CaTiCu₂Ge (I4̄m2, no. 119) by HSE06 -> B_0 83 GPa
Sc₃In₂GaN₆ (P3m1, no. 156) by PET-OMat-S (machine-learned potential) -> B_0 132 GPa
HfNbCSi (Pmn2₁, no. 31) by PET-MAD-S 1.6 (machine-learned potential) -> B_0 162 GPa
AsSeCl (P2₁/m, no. 11) by HSE06+D3(BJ) -> B_0 26 GPa
B2Se2ClF (Amm2) by SevenNet-l3i5+D3(BJ) (machine-learned potential) -> B_0 15 GPa
Na2YBiTe4 (P2/m) by PET-MAD-S 1.6 (machine-learned potential) -> B_0 30 GPa
CuSbAs₂ (I4̄2d, no. 122) by PBEsol -> B_0 68 GPa
ScSeH (P6̄m2, no. 187) by LDA -> B_0 110 GPa